Simulation summary

Crystal, Symmetry, System, Functional, Result
orthorhombic BaHfAu2Ga2, Amm2, -, BEEF-vdW, density of states N(E) averaged over approximately EF ± 0.4 eV 0.487 states/eV per atom
rhombohedral In3B4P4As3, R3m, -, r2SCAN meta-GGA, density of states N(E) averaged over approximately EF ± 0.4 eV 0.257 states/eV per atom
monoclinic SrTaP2O8, C2/m, "biaxial ε∥ = -1%, (001) plane", HSE06 hybrid DFT, density of states N(E) averaged over approximately EF ± 0.4 eV 0.169 states/eV per atom; strain energy per atom 0.879 meV atom⁻¹; mean biaxial stress (tension positive) -1.061 GPa
cubic Sr8RuIr3, Pm-3m, -1% [111] uniaxial strain, HISS, density of states N(E) averaged over approximately EF ± 0.4 eV 0.592 states/eV per atom; strain energy per atom 0.156 meV atom⁻¹; applied uniaxial stress (σ > 0 for tension) -0.169 GPa
orthorhombic Zr2TaRu6Sn3, Cmmm, -, DFT-LDA, density of states N(E) averaged over approximately EF ± 0.4 eV 0.534 states/eV per atom
Y2MnRe3Al4C2, Fmmm, -, AM05, density of states N(E) averaged over approximately EF ± 0.4 eV 0.554 states/eV per atom; spin polarisation near the Fermi level -2.26 %; largest local spin magnetic moment μ_spin 1.599 μ_B
tetragonal CoNi3Ga4Ge4, I-42m, "uniaxial ε_[110] = -3.6%, ε⊥ = 0", r²SCAN+rVV10, density of states N(E) averaged over approximately EF ± 0.4 eV 0.431 states/eV per atom; strain energy per atom 12.98 meV atom⁻¹; applied uniaxial stress (σ > 0 for tension) -8.270 GPa
rhombohedral NiPt2Se6, R-3, -, r²SCAN+D3(BJ), density of states N(E) averaged over approximately EF ± 0.4 eV 0.365 states/eV per atom; maximum zone-centre phonon frequency ω_max of the modelled cell 266.8 cm⁻¹; excess enthalpy over a mechanical mixture of P-3m1 NiSe2 and P-3m1 PtSe2 12.58 meV atom⁻¹
trigonal Hf4ZrS9Te, P3m1, "uniaxial ε_[11-20] = +3%, ε⊥ = 0", r²SCAN+SOC, density of states N(E) averaged over approximately EF ± 0.4 eV 0.188 states/eV per atom
orthorhombic Fe4SbAs, Imma, -, optB88-vdW, density of states N(E) averaged over approximately EF ± 0.4 eV 0.878 states/eV per atom; spin polarisation near the Fermi level -24.89 %; largest local spin magnetic moment μ_spin 2.622 μ_B
monoclinic Ga2Al4N3As3, Cm, +0.8% [100] uniaxial strain, TM, density of states N(E) averaged over approximately EF ± 0.4 eV 0.071 states/eV per atom
TiNbC, Cm, -, mBEEF, density of states N(E) averaged over approximately EF ± 0.4 eV 0.668 states/eV per atom
trigonal LaInGe2, P-3m1, -, DFT (PBEsol), density of states N(E) averaged over approximately EF ± 0.4 eV 0.406 states/eV per atom; maximum zone-centre phonon frequency ω_max of the modelled cell 196.7 cm⁻¹
Nb3Ru, C2/m, -, BEEF-vdW, density of states N(E) averaged over approximately EF ± 0.4 eV 0.681 states/eV per atom
trigonal Ga3N2As, P3m1, -, DFT (PBEsol), density of states N(E) averaged over approximately EF ± 0.4 eV 0.144 states/eV per atom
monoclinic AuSn, P2/m, -, PBEsol+D3(BJ), density of states N(E) averaged over approximately EF ± 0.4 eV 0.393 states/eV per atom
orthorhombic La6Cu3Ni, Amm2, -, r2SCAN meta-GGA, density of states N(E) averaged over approximately EF ± 0.4 eV 1.040 states/eV per atom; maximum zone-centre phonon frequency ω_max of the modelled cell 119.7 cm⁻¹
orthorhombic Sc2Zr2Si3GeAs4, Fmm2, -, HSE12s, density of states N(E) averaged over approximately EF ± 0.4 eV 0.416 states/eV per atom
SrAg2Al3, P6/mmm, -, HSE06 hybrid DFT, density of states N(E) averaged over approximately EF ± 0.4 eV 0.242 states/eV per atom
orthorhombic CeIrGa3, Fmm2, -, r2SCAN meta-GGA, density of states N(E) averaged over approximately EF ± 0.4 eV 1.483 states/eV per atom
MoAu5, P2/m, -, HSE06 hybrid DFT, density of states N(E) averaged over approximately EF ± 0.4 eV 0.331 states/eV per atom; spin polarisation near the Fermi level -7.27 %; largest local spin magnetic moment μ_spin 2.980 μ_B
orthorhombic TaWV2S8, Pmm2, "biaxial ε∥ = +1.6%, (010) plane", rVV10, density of states N(E) averaged over approximately EF ± 0.4 eV 0.471 states/eV per atom; spin polarisation near the Fermi level -13.24 %; largest local spin magnetic moment μ_spin 1.103 μ_B; strain energy per atom 6.635 meV atom⁻¹; mean biaxial stress (tension positive) 3.463 GPa
monoclinic YSc5C4, C2/m, -, HISS, density of states N(E) averaged over approximately EF ± 0.4 eV 0.225 states/eV per atom; excess enthalpy over a mechanical mixture of P-3m1 Y3C2 and P-3m1 Sc3C2 35.43 meV atom⁻¹
orthorhombic MgMnPt2, Pmmm, pressure: 1.5 GPa, HSE12, density of states N(E) averaged over approximately EF ± 0.4 eV 0.191 states/eV per atom; largest local spin magnetic moment μ_spin 4.479 μ_B